Computed values

* Mg₃S₄Se₂Zn₃ (Cm): SevenNet-l3i5 (machine-learned potential) formation enthalpy -0.91 eV/atom
* In3N2P (P3m1): r2SCAN+D3(BJ) (remark: doubtful: it includes the strain energy of another functional's geometry) formation enthalpy -0.07 eV/atom
* RbLi2BaSe4 (I4mm): PET-OMat-S (machine-learned potential) formation enthalpy -1.18 eV/atom
* BGaIn₄P₆ (Cm): PET-OMAD-S (machine-learned potential) formation enthalpy -0.11 eV/atom
* MgCdCa8Se10 (P3m1): MACE-MPA-0 (machine-learned potential) formation enthalpy -1.69 eV/atom
* FeLa₂MoSn₂ (P-4m2): SevenNet-0 (machine-learned potential) formation enthalpy -0.32 eV/atom
* cadmium sulfide (CdS) (P6₃/mmc): PBE+D3 formation enthalpy -0.58 eV/atom; vs measured: CdS (P63mc): formation enthalpy = -144 kJ/mol (298 K)
* zinc silicon nitride (ZnSiN₂) (R3m): AM05 formation enthalpy -0.66 eV/atom
* Pb2SSe (P4/mmm): r2SCAN formation enthalpy -0.68 eV/atom
* GeSi₃Sn₂ (Cm): PBE+D3(BJ) (remark: doubtful: it includes the strain energy of another functional's geometry) formation enthalpy 0.15 eV/atom
* HfSnO4 (P21212): r2SCAN (remark: doubtful: it includes the strain energy of another functional's geometry) formation enthalpy -2.88 eV/atom
* PtCoNi2B2 (Fmm2): LDA (remark: doubtful: it includes the strain energy of another functional's geometry) formation enthalpy -0.23 eV/atom
* GeSi₉TaW₄ (I4mm): PET-OMAD-S (machine-learned potential) formation enthalpy -0.41 eV/atom
* In3V3N8 (P-6): PET-OMat-S (machine-learned potential) formation enthalpy -0.23 eV/atom
* GeO₆SiZr (P2): r2SCAN formation enthalpy -2.73 eV/atom
* Ge₂NiSi₂Ta (F222): PET-OMat-S (machine-learned potential) formation enthalpy 0.01 eV/atom
* Ni2CoIn3 (Cmmm): PET-OMat-S (machine-learned potential) formation enthalpy -0.10 eV/atom
* Al₅In₃N₂P₂Sb₄ (Cm): PET-OMat-S (machine-learned potential) formation enthalpy -0.16 eV/atom
* BaO₆PbTi₂ (I4mm): MACE-MPA-0 (machine-learned potential) (remark: doubtful: it relaxed to a cell whose proportions differ from the given one's by over 8%) formation enthalpy -2.85 eV/atom
* Bi₂Li₂O₃S (Imm2): PBE+D3(BJ) formation enthalpy -1.24 eV/atom
* Ba₂HfO₆Zr (P4/mmm): LDA formation enthalpy -3.78 eV/atom
* cubic Laves phase HfV₂: PBEsol formation enthalpy 0.03 eV/atom
* EuS₄SiSr (P2₁/m): PBE+U formation enthalpy -1.85 eV/atom
* rutile tin dioxide (P4₂/mnm): MACE-MPA-0+D3(BJ) (machine-learned potential) formation enthalpy -1.94 eV/atom; vs measured: formation enthalpy = -580.7 kJ/mol (tetragonal, 298 K)